Ba1 Ga1 In4 Mg2 (R-3m, no. 166) by r²SCAN -> electrons per atom (filled shells, Ba 5p) 6.0, band centre from the Fermi level (filled shells, Ba 5p) -14.01 eV, electrons per atom (filled shells, In 5s) 1.4, band centre from the Fermi level (filled shells, In 5s) -4.95 eV, electrons per atom (filled shells, In 5p) 2.4, band centre from the Fermi level (filled shells, In 5p) -2.54 eV